| formula | system | theory | remark | result |
|---|---|---|---|---|
| HfBr4/hydroxylated anatase TiO2(001), terminal OH density 4.7 nm⁻² | molecularly adsorbed at 0.78 per nm² | r2SCAN+rVV10 | distant slab atoms move, so it may depend on the cell's size; the real surface's reconstruction is left out | shortest Br(adsorbate)-Ti(surface) bond length 2.57 Å; shortest Hf(adsorbate)-O(surface) bond length 2.08 Å; largest-magnitude change in Br-Hf bond length on adsorption (signed) 0.427 Å |
| SiBr4 adsorbed on the Si-terminated TiSi(210) surface (b < c < a) | - | rev-vdW-DF2 | - | shortest adsorbate-to-substrate Br–Ti bond distance 2.76 Å; longest Br–Si bond in the adsorbed species 2.29 Å |
| Br2 adsorbed on a bare TiN(100) slab | coverage 0.86 per nm², reacted: split into 2 × Br (on Ti), 1 Br-Br bond opened | rev-vdW-DF2 | - | shortest Br(adsorbate)-Ti(surface) bond length 2.51 Å |
| SiBr3CH3 adsorbed on the (131) surface of C54-phase TiSi2 with mixed Si/Ti termination (lattice parameters a < b < c) | - | rev-vdW-DF2 | - | shortest adsorbate-to-substrate Br–Ti bond distance 2.75 Å; r(C–H) within the adsorbate 1.10 Å; r(C–Si) within the adsorbate 1.85 Å; longest Si–Br bond in the adsorbed species 2.30 Å |